## Ta3GaC (Cmcm)
r2SCAN, quasi-harmonic to first order results
direction-averaged linear expansion coefficient α_L(300 K) computed with the r2SCAN functional: 6.2 ×10⁻⁶ K⁻¹
mean linear CTE (300–1000 K, r2SCAN): 6.8 ×10⁻⁶ K⁻¹
r2SCAN-calculated mean Grüneisen constant at 300 K: 1.74
(∂P/∂T)_V at 300 K (r2SCAN): 4.27 MPa/K

## MgZnSn2O6 (R3)
r2SCAN, quasi-harmonic to first order results
direction-averaged linear expansion coefficient α_L(300 K) computed with the r2SCAN functional: 8.0 ×10⁻⁶ K⁻¹
mean linear CTE (300–1000 K, r2SCAN): 9.5 ×10⁻⁶ K⁻¹
r2SCAN-calculated mean Grüneisen constant at 300 K: 1.35
(∂P/∂T)_V at 300 K (r2SCAN): 3.76 MPa/K

## LaFe4Al8 (I4/mmm)
r2SCAN, quasi-harmonic to first order results
direction-averaged linear expansion coefficient α_L(300 K) computed with the r2SCAN functional: 11.6 ×10⁻⁶ K⁻¹
mean linear CTE (300–1000 K, r2SCAN): 12.5 ×10⁻⁶ K⁻¹
r2SCAN-calculated mean Grüneisen constant at 300 K: 1.48
(∂P/∂T)_V at 300 K (r2SCAN): 3.62 MPa/K

## hexagonal BaSn₃O₄ (P6̄2c)
r2SCAN, quasi-harmonic to first order results
direction-averaged linear expansion coefficient α_L(300 K) computed with the r2SCAN functional: 15.4 ×10⁻⁶ K⁻¹
mean linear CTE (300–1000 K, r2SCAN): 16.5 ×10⁻⁶ K⁻¹
r2SCAN-calculated mean Grüneisen constant at 300 K: 0.94
(∂P/∂T)_V at 300 K (r2SCAN): 1.69 MPa/K
axial thermal expansivity along a at T = 300 K from r²SCAN: 17.6 ×10⁻⁶ K⁻¹
α_b (300 K, r2SCAN): 17.6 ×10⁻⁶ K⁻¹